Within PBEsol ΔSCF on r2SCAN+rVV10 geometries, a Cl atom (bonded to Al; one of 3 alike) of intact adsorbed AlCl3 on α-cristobalite SiO2(101) with 4.9 F per nm² (coverage 0.61 per nm²) (remark: not checked against measurements) is found to have a Cl 2p3/2 binding energy shift relative to Cl bonded to Al in gas-phase AlCl3 of -1.32 eV.
Within transition-state theory on rev-vdW-DF2//r2SCAN+rVV10 (no better than guessing on published processes), the initial uptake of pentakis(dimethylamido)tantalum after the inhibitor acetic acid (100 Pa; a layer with a one-molecule gap in each cell wherever it stays, which leaves SiOCH with none) on bare Cu(111) versus methylated amorphous SiO2 (a model of SiOCH), with 2.8 Si-CH3 and 1.4 OH per nm² (precursor at 10 Pa) (remark: this method missed its lab check on sticking probabilities; first steps on ideal surfaces, not a film's selectivity; one patch of a glass that a learned potential made; the limits are for a further step that takes 1 s or no time; the slab may have a lower form; this approach missed its lab check on selectivity; uptake on Cu(111) is rough) is found to have a lower limit of log10 of the uptake-rate ratio Cu(111)/SiOCH at 150 °C of -20.5, a lower limit of log10 of the uptake-rate ratio Cu(111)/SiOCH at 250 °C of -17.7, an upper limit of log10(R_Cu(111)/R_SiOCH) for uptake at 150 °C of -19.0 and an upper limit of log10(R_Cu(111)/R_SiOCH) for uptake at 250 °C of -16.4.
Within PBEsol ΔSCF on r2SCAN+rVV10 geometries, an F atom (bonded to C, and to Ru of the surface; F-C 1.48 Å, F-surface Ru 2.24 Å) of intact adsorbed hexafluorobutadiene on bare Ru(0001) slab (at a coverage of 0.99/nm²) (remark: its lab check passed, but had no case like this) is found to have a BE(F 1s) relative to the Fermi edge with single-line experimental calibration of 685.23 eV.
Within transition-state theory on optB88-vdW//r2SCAN+rVV10, the reaction Ru(EtCp)(dmpd) → Ru(EtCp)* + dmpd* (Ru(EtCp)(dmpd) = (2,4-dimethylpentadienyl)(ethylcyclopentadienyl)ruthenium) at a full inhibitor layer of ethanol (bound by EtOH → C2H5O* + ½ H2; 6.7 per nm²) on bare TiN(100) (1.78 nm² cell, gas at 10 Pa) (remark: not checked against measurements; a surface atom is drawn up, over an unknown barrier; from a constrained structure, not a true saddle; the final products' energy is unknown; with estimated vibrations) is found to have a log₁₀ of the net reaction rate per surface site (s⁻¹) at 150 °C, side reactions ignored of -80.0, a log₁₀ of the net reaction rate per surface site (s⁻¹) at 250 °C, side reactions ignored of -65.0 and a log₁₀ of the net reaction rate per surface site (s⁻¹) at 350 °C, side reactions ignored of -54.8.
Within r2SCAN+rVV10, a Rh dopant on an In site (Rh_{In}) in ZB indium monophosphide is found to have a net atomic charge of Rh from Bader analysis, defect charge state +2 of 0.05 e and a net atomic charge of Rh from Bader analysis, defect charge state +1 of 0.05 e.
Within binary-encounter-Bethe (BEB) theory on Hartree-Fock orbitals with an ωB97M-V threshold, gaseous Ta(NH2)5 (name: pentaamidotantalum) (remark: not checked against measurements; Hartree-Fock's electronic state may differ from DFT's) is found to have an electron-impact total ionization cross section (TICS) at 10 eV of 0.249 Å², an electron-impact total ionization cross section (TICS) at 12 eV of 1.11 Å², an electron-impact total ionization cross section (TICS) at 15 eV of 2.92 Å², an electron-impact total ionization cross section (TICS) at 20 eV of 6.58 Å², an electron-impact total ionization cross section (TICS) at 30 eV of 11.9 Å² and an electron-impact total ionization cross section (TICS) at 50 eV of 16.4 Å².
orthorhombic ZrAu3 (Pmmn, orthorhombic) (r2SCAN-optimized geometry with lattice parameters a < c < b) was studied in HSE06 + Boltzmann transport with a constant mean free path (remark: not checked against measurements), where its transverse orbital magnetoresistance Δρ/ρ at Bλ = 100 T nm (averaged over three axes) equals 1.8 %, its transverse orbital magnetoresistance Δρ/ρ at Bλ = 1000 T nm (averaged over three axes) equals 39 %, its longitudinal orbital magnetoresistance Δρ/ρ at Bℓ = 100 T nm, averaged over three axes equals 1.0 % and its longitudinal orbital magnetoresistance Δρ/ρ at Bℓ = 1000 T nm, averaged over three axes equals 16 %.
the CHF3/α-Al2O3(0001) adsorption system, bare surface (undissociated, 0.73 molecules/nm²) was studied in r2SCAN+rVV10 (remark: not checked against measurements), where its ΔE_ads (negative means binding) equals -0.84 eV.
The etch step H(g) → H (on the site's neighbour Si), with none of the surface's bonds parted (the first reaction of H• near the Si-Si back bond of (*Si)2SiH2; once the site has reacted with 1 H2) on Si0.5Ge0.5(100)-2×1 with one H saturating the dangling bond of each dimer atom (at a site with one Si that starts bonded to Si at 2.35, Si at 2.36, Si at 2.39 and Ge at 2.41 Å, 1.22 nm² cell) was studied in r2SCAN+rVV10 (remark: one random arrangement of the alloy), where its ZPE correction to the reaction energy (separated reactants → product) equals 0.15 eV.
An O atom (neighbours Zn at 1.95 Å (which has 3 O), Zn at 1.98 Å (4 O), In at 2.09 Å (5 O), In at 2.13 Å (6 O); 2.78 Å from the defect) at an O vacancy (charge 0; the missing O was bonded to 2 In and 2 Zn; nearest metals Zn at 1.6 Å, In at 2.0 Å, Zn at 2.2 Å, In at 2.6 Å and Zn at 2.7 Å) in amorphous In-Zn oxide (In:Zn = 1:3) was studied in DFT (r2SCAN) (remark: not checked against measurements; a learned potential made the glass; it may ionize in a larger cell; with the core hole its sign may differ), where its initial-state O 1s core-level binding energy shift relative to the O average in the defect-free film equals -0.40 eV and its initial-state oxygen 1s core-electron binding energy minus that of the same atom without the defect equals 0.20 eV.
an O vacancy holding one H in amorphous In-Ga-Zn oxide (In:Ga:Zn = 2:1:2) (mean over sites, Fermi level at the conduction band minimum, against ½O2 and ½H2) was studied in DFT (r2SCAN) (remark: a learned potential made the glass; not checked against measurements), where its formation energy in charge state +1 equals 2.89 eV.
an O vacancy with added H and F near the interface of amorphous Al2O3 on bixbyite In2O3(001) (0.1 Å into the a-Al2O3 from interface 1) was studied in hybrid DFT (HSE06) (remark: one site in one model; a nearby site is lower; a lower state of another sort isn't counted; a lower structure may be missing; not checked against measurements), where its binding energy (positive if bound) relative to a free H atom and a free F atom (charge +2 before and after) equals 8.09 eV, its binding energy (positive if bound) relative to a free H atom and a free F atom (Fermi level at the VBM of bixbyite In2O3) equals 8.09 eV, its binding energy (positive if bound) relative to a free H atom and a free F atom (Fermi level at mid-gap of bixbyite In2O3) equals 8.09 eV and its binding energy (positive if bound) relative to a free H atom and a free F atom (Fermi level at the CBM of bixbyite In2O3) equals 8.09 eV.
LuNi2Si2 (I4/mmm) was studied in DFT (r2SCAN) (remark: not checked against measurements), where its specific Sharvin conductance, (001) plane equals 0.881 ×10¹⁵ S/m², its specific Sharvin conductance, (100) plane equals 0.702 ×10¹⁵ S/m², its specific Sharvin conductance, (110) plane equals 0.667 ×10¹⁵ S/m², its specific Sharvin conductance, (101) plane equals 0.746 ×10¹⁵ S/m², its specific Sharvin conductance, (111) plane equals 0.696 ×10¹⁵ S/m² and its orientation-averaged ballistic conductance per unit area equals 0.773 ×10¹⁵ S/m².
Within DFT (r2SCAN), an In atom (bonded to 5 O; 3.98 Å from the defect) at an O vacancy holding one H (charge -1; as H on metal; the missing O was bonded to 1 In, 1 Ga and 2 Zn; nearest metals Zn at 1.9 Å, Ga at 1.9 Å, In at 2.3 Å, Zn at 2.4 Å and Ga at 3.5 Å) in amorphous InGaZnO4 with a low mass density of 5.53 g cm⁻³ (remark: not checked against measurements; a learned potential made the glass; it may ionize in a larger cell; metals trap two of the electrons, and in HSE06 such forms are almost never as stable as charge +1; without the cell's charged background, about 0.2 eV higher per unit of positive charge; with the core hole its sign may differ) is found to have an initial-state In 1s core-level binding energy shift relative to the In average in the defect-free film of -0.32 eV and an initial-state indium 1s core-electron binding energy minus that of the same atom without the defect of 0.07 eV.
Within DFT (r2SCAN), an O vacancy near the interface of m-HfO2(001) on a-SiO2 (0.6 Å into the amorphous SiO2 from interface 1, total charge 0, reaction: the O vacancy + H2 → 2 H on its cations) (remark: one path at one site in one model; not checked against measurements) is found to have an initial-state energy relative to the isolated neutral site and gas-phase H2 of 1.69 eV and a final-state energy on the reaction path, measured from the unreacted neutral site and isolated H2 of 0.20 eV.
Within HSE06-D3(BJ)//r2SCAN+rVV10 with a ωB97M-V cluster correction, the reaction C (second layer) + Si (top layer) → C (top layer) + Si (second layer) (direct exchange between the top two layers; the two bonded atoms swap places directly, with no adatom or vacancy to help) on H-covered Si(001)-2×1, strained by +3.0% in its plane (2.51 nm² cell) (remark: not checked against measurements) is found to have an energy of the products relative to the reactants of -0.60 eV.
Within HSE06 ΔSCF on r2SCAN+rVV10 geometries, an F atom (bonded to Zr; one of 4 alike) of gaseous zirconium tetrafluoride (ZrF4) (free gas-phase molecule) (remark: its lab check passed, but lacked some of these elements) is found to have an EB(F 1s) (E_vac = 0, calibrated to one experimental line) of 692.43 eV and a F 1s binding energy shift relative to F bonded to H in gas-phase HF of -1.88 eV.
the gas-phase dissociative electron attachment e⁻ + Rh(acac)(C4H6) → Rh(acac)⁻ + 1,3-C4H6 (acac: acetylacetonato, ligand: butadiene) was studied in ωB97M-V//ωB97X-D3(BJ) (remark: not checked against measurements; a ground state's spin is unsure; spin-contaminated), where its thermodynamic energy threshold E_thr at 0 K equals 2.33 eV.
gaseous RhFCl⁺ (triplet, cation of: chlorofluororhodium) was studied in r2SCAN-D4//ωB97X-D3(BJ) (remark: a ground state's spin is unsure), where its Eel(quintet) − Eel(triplet) equals -0.16 eV.
Ta(C2H5)I4 adsorbed on the (110) facet of Al3Ta with Al as the terminating layer was studied in optB88-vdW//rev-vdW-DF2 (remark: the same calculation in rev-vdW-DF2 missed its lab check), where its energy of formation from Ta(s), CH4(g), HI(g) and H2(g) equals -3.84 eV.
Within hybrid DFT (HSE06), interstitial H near the interfaces of the Hf0.5Zr0.5O2/SiO2 stack on Si(001) (interface 1: SiO2/top Si(001) face, depth into amorphous SiO2: 1.6 Å, bonded neighbors: 1 Si (charge +1), 1 Si (charge -1)) (remark: one site in one model; shallow levels aren't counted; probably a metastable form; its depth differs with its charge) is found to have a most stable defect charge state with the Fermi energy at the top of the silicon valence band of 1 e and a q at EF = E_CBM of Si of -1 e.
An O atom (bonded to 4 In; 2.40 Å from the defect) at interstitial H (charge +1; as a hydroxyl; nearest metals In at 2.6 Å, In at 2.6 Å, Ga at 2.8 Å, In at 2.8 Å and In at 3.2 Å) in amorphous In-Ga-O with In:Ga = 3:1 was studied in HSE06 on r2SCAN geometries (remark: such values missed their lab check; a learned potential made the glass; includes a lasting rearrangement of the glass), where its ¹⁷O quadrupolar coupling constant C_Q equals -1.99 MHz.
An O atom (neighbours Ga at 1.88 Å (which has 4 O), Ga at 1.91 Å (4 O), Ga at 1.96 Å (5 O)) in amorphous indium gallium zinc oxide with an atomic ratio of In:Ga:Zn = 1:3:2 (pristine structure from quench run 4, 1 eV line broadening, absolute energy scale set by the measured peak of ZnO) was studied in r2SCAN with half a core hole (remark: such values missed their lab check; a learned potential made the glass), where its O K-edge absorption onset at a cross section of 0.25 Mb equals 532.78 eV, its O K-edge XAS intensity-weighted average energy (IWAE, 528–548 eV) equals 539.31 eV, its energy position of peak 1 of 2 in the O K-edge X-ray absorption near-edge structure equals 538.8 eV and its E_peak (O K-edge XAS, 2nd of 2 peaks) equals 544.1 eV.
Within RPBE//rev-vdW-DF2, Al(CH3)3F on Al/Ir-terminated IrAl(110) (remark: the same calculation in rev-vdW-DF2 missed its lab check) is found to have an energy of formation from Al(s), CH4(g), HF(g) and H2(g) of 0.42 eV.